First-principles data

When a C atom (bonded to 3 H and N; one of 2 alike) of intact adsorbed 1,3-dimethylimidazol-2-ylidene on SiO2 (amorphous, 4.1 surface OH per nm²) (0.69 nm⁻² coverage) is calculated with PBEsol ΔSCF on r2SCAN+rVV10 geometries (remark: not checked against measurements; one small patch, and a learned potential made the glass; the surface is metastable, as it has a lower form; at best metastable, as a reacted form is lower), the core-level C 1s binding-energy shift (relative to C bonded to 3 H and N in gaseous IMe) is 0.42 eV.